Simulation summary

## FrLiZnTe2 [I-4m2]
r2SCAN shifted to the HSE06 gap+SOC results
n_o(589 nm): 2.71
refractive index n in the crystallographic c direction at λ = 589 nm: 2.62

## W4Cr2Al3C3 [C2/c]
DFT (r2SCAN) results
N_5d(E_F) of W in states/(eV·W atom): 0.66
N_3d(E_F) of Cr in states/(eV·Cr atom): 0.63
N_3p(E_F) of Al in states/(eV·Al atom): 0.10
N_2p(E_F) of C in states/(eV·C atom): 0.092

## Sc5S2 [C2/c]
DFT (r2SCAN) results
hyperbolic spectral bandwidth Δ(ħω): 0.00 eV
avg. Im ε_inter for λ from 800 to 2500 nm: 31

## PbMn2F8 [I-42m]
r2SCAN+U results
distance between the nearest manganese and fluorine atoms: 1.83 angstrom
distance between the nearest lead and fluorine atoms: 2.44 angstrom

## CaLa3Y3 [P-1]
DFT (r2SCAN) results
⟨V_Bader⟩(Ca): 19.3 Å3
⟨V_Bader⟩(La): 42.1 Å3
⟨V_Bader⟩(Y): 36.9 Å3

## Pt3Zn [C2/m]
DFT (r2SCAN) results
avg. Bader charge (Pt): -0.24 e
avg. Bader charge (Zn): 0.72 e

## Ca2Mg5Zn2Al [P4/mbm]
DFT (r2SCAN) results
volume-normalized absorption cross section of a small nanosphere in water (400–700 nm): 18 μm²/μm³
volume-normalized absorption cross section of a small nanosphere in water (700–1350 nm): 2.2 μm²/μm³

## Mg14ZnMnO16 [P4/mmm]
r2SCAN+U results
shear modulus of elasticity: 124 GPa
Young's modulus: 298 GPa
transverse contraction ratio: 0.20
density ρ: 3.94 g/cm^3
bulk modulus of elasticity: 167 GPa
universal anisotropy index A^U: 0.18